DFT results

At the PBEsol on HSE06 geometries level, substitutional manganese (Mn_Si) in diamond cubic silicon (charge -2, spin 5/2, about Td symmetry, nucleus: Si with 4 Si at 2.35 to 2.36 Å, 7.71 Å from the atom with the most spin, mean of 12 alike) (remark: the isotropic part lacks core polarization) shows a ²⁹Si isotropic hyperfine coupling constant of -1.25 MHz and an A_dip(²⁹Si) (A∥ = A_iso + 2A_dip) of -0.23 MHz.